Simulation summary

Q: What does DFT (PBE) give for ordered Ga₀.₂Al₀.₈P [R3m]?
A: The lowest optical phonon at the zone centre (negative if imaginary) is 67.23 cm⁻¹, the mean electronic relative permittivity is 8.605, the long-wavelength refractive index (mean over directions) is 2.933 and the birefringence (extraordinary less ordinary index) is -0.014.

Q: What does DFT (PBE) give for ordered Cd₀.₅Hg₀.₅Se₀.₅Te₀.₅ [P3m1]?
A: The lowest optical phonon at the zone centre (negative if imaginary) is 24.61 cm⁻¹.

Task: estimate the DFT (PBE) result for Ga₅Sb₄Bi [R3m].
Answer: lowest optical phonon at the zone centre (negative if imaginary) 27.87 cm⁻¹

Task: estimate the DFT (PBE) result for Mg2CdHgTe4 [Cm].
Answer: lowest optical phonon at the zone centre (negative if imaginary) 24.53 cm⁻¹

Q: What does PET-OMat-S (machine-learned potential) give for BaFe₂PAs [I4mm]?
A: The lowest optical phonon at the zone centre (negative if imaginary) is 89.08 cm⁻¹.

Q: What does PET-OMat-S (machine-learned potential) give for TiMoN [Imma]?
A: The lowest optical phonon at the zone centre (negative if imaginary) is 128.4 cm⁻¹.

Q: What does rVV10 give for MoSeTe [P6₃mc]?
A: The lowest optical phonon at the zone centre (negative if imaginary) is 23.46 cm⁻¹.

Q: What does DFT (PBEsol) give for CdZnAsI [R3m]?
A: The lowest optical phonon at the zone centre (negative if imaginary) is 36.55 cm⁻¹.

Task: estimate the PBEsol+D3 result for LiO₄I [I4₁/a] (remark: doubtful: it relaxed to a cell whose proportions differ from the given one's by over 8%).
Answer: lowest optical phonon at the zone centre (negative if imaginary) 53.41 cm⁻¹

Task: estimate the DFT (PBEsol) result for MnCuCdAl [P4mm].
Answer: lowest optical phonon at the zone centre (negative if imaginary) 109.6 cm⁻¹

Q: What does PET-OMat-S (machine-learned potential) give for Cu2InAl3 [Fmm2]?
A: The lowest optical phonon at the zone centre (negative if imaginary) is 94.93 cm⁻¹.

Task: estimate the DFT (PBEsol) result for AgBiPI [R3m].
Answer: lowest optical phonon at the zone centre (negative if imaginary) 56.53 cm⁻¹

Q: What does PET-MAD-S 1.6+D3(BJ) (machine-learned potential) give for ordered Ga₀.₅Al₀.₅Te [P3m1]?
A: The lowest optical phonon at the zone centre (negative if imaginary) is 12.24 cm⁻¹.

Task: estimate the PET-MAD-S 1.6 (machine-learned potential) result for CaPbF4 [P21/m].
Answer: lowest optical phonon at the zone centre (negative if imaginary) 56.79 cm⁻¹

Q: What does PBEsol+D3(BJ) give for BiSbSeTe2 [R3m]?
A: The lowest optical phonon at the zone centre (negative if imaginary) is 56.58 cm⁻¹.

Q: What does PET-OMat-S (machine-learned potential) give for ordered HgSe₀.₄Te₀.₆ [Imm2]?
A: The lowest optical phonon at the zone centre (negative if imaginary) is 21.78 cm⁻¹.

Q: What does MACE-MPA-0 (machine-learned potential) give for AgCuGeSe₃ [Cm]?
A: The lowest optical phonon at the zone centre (negative if imaginary) is 40.16 cm⁻¹.

Task: estimate the PET-MAD-S 1.6+D3(BJ) (machine-learned potential) result for In5P3As2 [R3m].
Answer: lowest optical phonon at the zone centre (negative if imaginary) 33.86 cm⁻¹

Q: What does DFT (PBE) give for NiCuAl₂ [P4/mmm]?
A: The lowest optical phonon at the zone centre (negative if imaginary) is 145.3 cm⁻¹.

Q: What does DFT (PBE) give for ordered PbS₀.₂Se₀.₈ [Immm]?
A: The lowest optical phonon at the zone centre (negative if imaginary) is -35.86 cm⁻¹.

Task: estimate the PET-OMat-S+D3(BJ) (machine-learned potential) result for InGaSeTe [R3m].
Answer: lowest optical phonon at the zone centre (negative if imaginary) 39.64 cm⁻¹

Q: What does DFT (PBEsol) give for Ru₂CoAl₃ [Cmmm]?
A: The lowest optical phonon at the zone centre (negative if imaginary) is 117.1 cm⁻¹.

Q: What does DFT (PBEsol) give for Hg5Se4Te [I-4m2]?
A: The lowest optical phonon at the zone centre (negative if imaginary) is 16.52 cm⁻¹.

Task: estimate the MACE-MPA-0 (machine-learned potential) result for GaVC₂ [R3m].
Answer: lowest optical phonon at the zone centre (negative if imaginary) 127.6 cm⁻¹

Q: What does EAM (force field) give for L10 PdNi [P4/mmm]?
A: The lowest optical phonon at the zone centre (negative if imaginary) is 167.2 cm⁻¹.

Q: What does DFT (PBE) give for NbWO₄ [Cmmm]?
A: The lowest optical phonon at the zone centre (negative if imaginary) is 134.6 cm⁻¹.

Q: What does PET-MAD-S 1.6 (machine-learned potential) give for Ta₂NbN₃ [P6̄2c]?
A: The lowest optical phonon at the zone centre (negative if imaginary) is 150.2 cm⁻¹.

Task: estimate the PET-OMat-S (machine-learned potential) result for TiAlN₂ [P3m1].
Answer: lowest optical phonon at the zone centre (negative if imaginary) 200.3 cm⁻¹

Task: estimate the SevenNet-l3i5 (machine-learned potential) result for W₂MoN₃ [P6̄m2].
Answer: lowest optical phonon at the zone centre (negative if imaginary) 58.84 cm⁻¹

Q: What does PET-OMAD-S (machine-learned potential) give for YSc₄N₅ [C2/m]?
A: The lowest optical phonon at the zone centre (negative if imaginary) is 179.3 cm⁻¹.

Task: estimate the PET-MAD-S 1.6 (machine-learned potential) result for ordered In₀.₆Ga₀.₄P₀.₆As₀.₄ [Cm].
Answer: lowest optical phonon at the zone centre (negative if imaginary) 53.69 cm⁻¹

Q: What does DFT (PBEsol) give for ordered Ta₀.₅Nb₀.₅B [Amm2]?
A: The lowest optical phonon at the zone centre (negative if imaginary) is 203.2 cm⁻¹.